Task: estimate the TASK result for the C_3≡C• centre near the SiO$_2$/diamond(111) interface (0.9 Å into the diamond from interface 2) (remark: one site in one model; one charge is only metastable; the same calculation in HSE06 failed its lab check on Si and SiC).
Answer: transition level above valence band of diamond (+1/0) -0.55 eV

Task: estimate the HSE result for Be on C's site next to Mg on C's site in C [Fd-3m] (charge +1, spin 1/2, about Cs symmetry, nucleus: Be with 6 C at 1.64 to 1.88 Å and 1 Mg at 1.91 Å, part of the defect, 3.51 Å from the atom with the most spin).
Answer: ⁹Be Fermi contact parameter 0.16 MHz, axial component b of the beryllium-9 hyperfine tensor (A∥ = A$_{iso}$ + 2b) 0.27 MHz, quadrupole interaction constant eQV_zz/h for ⁹Be 1.69 MHz, asymmetry parameter of the electric-field-gradient (EFG) tensor 0.14, N↑ − N↓ in the atom's Voronoi cell 0.002 electrons and p-orbital spin population in the atom's PAW sphere 0.002 electrons

Task: estimate the DD-r²SCAN result for N on O's site next to N on O's site in cubic Y2O3 [Ia-3] (in its lowest form at each charge) (remark: not checked against measurements).
Answer: charge-state +3 relaxation volume, Fermi level pinned to the valence band edge 12.0 Å³ and relaxation volume of the defect with charge +3, electron chemical potential at the CBM 26.1 Å³

Q: What does DD-PBE0 on HSE06 geometries give for a complex of a Zr substitutional on Al and a Si substitutional on Al in α-aluminium oxide [R-3c] (charge +1, spin 1/2, about C1 symmetry, nucleus: Al with 6 O at 1.84 to 1.98 Å, 3.66 Å from the atom with the most spin) (remark: this charge is never the stable one)?
A: The N↑ − N↓ in the atom's Voronoi cell is 0.002 electrons.

Q: What does r²SCAN+rVV10 give for a capacitor stack at 0 V (film: wurtzite Ga$_{0.67}$Sc$_{0.33}$N (0001), both electrodes: Zr (0001)) (8 cation planes, zigzag-ordered minority cations, hcp Zr matched to film, monodomain, layers counted from the P-tail interface) (remark: not checked against measurements; an interface reacted)?
A: The average Bader charge of the cations in cation plane 1 is 0.46 e, the average Bader charge of the cations in cation plane 2 is 1.67 e, the average Bader charge of the cations in cation plane 3 is 1.70 e, the average Bader charge of the cations in cation plane 4 is 1.70 e, the average Bader charge of the cations in cation plane 5 is 1.70 e and the average Bader charge of the cations in cation plane 6 is 1.70 e.

Task: estimate the r²SCAN result for interfacial Zn in the Rh(111)/N-TiN(111) coincidence interface (N-terminated TiN) (on the most strongly compressed Rh site, 1.00 nm²/solute, 16:13 matched surface cells, rotated 13.9°, TiN strained by -0.4%/-0.4%) (remark: not checked against measurements; an idealized interface, with no sites tried inside the TiN).
Answer: energy of the segregated solute minus that of the solute on a substitutional site in bulk Rh -0.28 eV

Q: What does GGA-PBEsol give for interphase-boundary diffusion of Ag along coincidence-matched Cu(111)/β-Si$_3$N$_4$(0001) (9:1 supercell match, relative rotation 0°, with the strain (-0.3% and -0.3%) applied to Si$_3$N$_4$) (remark: the same calculation in r2SCAN missed its lab check; an idealized interface)?
A: The energy barrier for migration along [-101] of the pair formed by Ag on a Cu site and a Cu vacancy is 1.15 eV and the energy barrier for migration along [1-21] of the pair formed by Ag on a Cu site and a Cu vacancy is 1.15 eV.

Q: What does harmonic transition-state theory on r²SCAN+rVV10//rev-vdW-DF2 give for SiH$_3$CH$_3$* → SiH$_2$CH$_3$* + H* over Si-terminated TaSi$_2$(10-12) in the presence of 7.9 CH$_3$O per nm² (lateral cell area: 1.53 nm²) (remark: the same calculation in rev-vdW-DF2 missed its lab check on clean surfaces' barriers; the surface itself rearranges; the layer rearranges into a lower form than its reference; an adsorbed state may be short-lived; it may split as it lands; the layer has a lower arrangement that the search missed; counts from the reactant's rearranged layer; the top may be too high, as its layer is in a higher form than the reactant's; the search may have missed a lower arrangement of the layer; may include a further rebuilding of the surface; the barrier may be far too high, as the top wasn't joined to the reactant; no saddle, as the path falls straight to the products)?
A: The log₁₀ of the forward rate constant k$_f$ (s⁻¹) at 200 °C is 9.6, the log₁₀ of the forward rate constant k$_f$ (s⁻¹) at 300 °C is 9.6 and the log₁₀ of the forward rate constant k$_f$ (s⁻¹) at 400 °C is 9.6.